decomposition of adsorbed Rh(acac)2 to adsorbed Rh(CH$_{3}$C(O)CHC(CH$_{2}$)O)(acac) and adsorbed atomic hydrogen on Rh(111), acac: acetylacetonate
functional: harmonic transition-state theory on optB88-vdW//rev-vdW-DF2
remark: the same calculation in rev-vdW-DF2 missed its lab check on barriers
lg(k$_{fwd}$/s⁻¹) at 200 °C: 9.9
lg(k$_{fwd}$/s⁻¹) at 300 °C: 10.6
lg(k$_{fwd}$/s⁻¹) at 400 °C: 11.1
common logarithm of the rate constant of the back reaction in s⁻¹ per site, at 300 °C and unit coverages: 6.6

reaction CoCp(CO)2* → Co(cyclo[CCHCHCHCH])(CO)2* + H* on Si-terminated CoSi2(111) precovered with 1.3 Co(Cp) per nm², 1.49 nm² cell
functional: r²SCAN+rVV10//rev-vdW-DF2
remark: the same calculation in rev-vdW-DF2 missed its lab check on clean surfaces' barriers
reverse barrier referenced to the products adsorbed separately: 0.99 eV
E$_{TS}$ relative to the gas-phase reactant: -0.70 eV